Calculations on a Ti interstitial defect (Tiᵢ) in diamond cubic Si (charge state +1, 3 unpaired electrons) with r2SCAN + T-matrix (remark: not checked against measurements; leaves out scattering by the defect's spin or reorientation) yield a lowest phonon scattering resonance frequency (sharp or broad) from phase-shift analysis of 7.1 THz. Calculations on the band of the antisymmetric C-H stretch of CH3 bonded to N (the lower in wavenumber of 2 such; 2 modes per cell) at the reacting site before the step O-Hf(C5H5)(NMe2)(OH)* + H2O → O-Hf(C5H5)(OH)2* + HNMe2 (earlier: HfCp(NMe2)3 binds at O-H and loses NMe2 as HNMe2, then H2O replaces the grafted group's NMe2 with OH, releasing HNMe2) on α-cristobalite SiO2(101) with 4.9 single silanols per nm² (1.6 nm² cell) with r2SCAN+rVV10 (remark: not checked against measurements) yield an absolute IR intensity A per cell (E-field perpendicular to the surface) of 30 km/mol. With LDA, we obtain for cation-deficient rocksalt ZnO with 8.33% Al and 4.17% compensating vacancies on the cation sublattice (zero stress, one Zn₄₂Al₄O₄₈ special quasirandom structure (SQS)) (remark: the same calculation in r2SCAN+rVV10 missed its lab check) a total energy relative to the wurtzite structure of 142.9 meV per formula unit. Calculations on HfO₂ (Pbcn, SG 60) with scandium at 6.25% of cation sites, charge neutrality being kept by oxygen vacancies at 1.56% of oxygen sites (εxx = εyy = +3% referred to the polar phase's (111) plane, this phase's own lowest-energy orientation, one SQS realization, Hf₃₀Sc₂O₆₃) with HSE06 on r2SCAN+rVV10 geometries (remark: not checked against measurements) yield an energy referenced to the polar Pca21 film of 1.8 meV per formula unit.